Al4CuRu in I422, neutral vacancy on the Ru sublattice, 24-site supercell | DFT (PBE) | DOS near E_F (about ±0.4 eV) 0.437 states/eV per atom
TaIrSi in Pnma | optB88-vdW | DOS near E_F (about ±0.4 eV) 0.311 states/eV per atom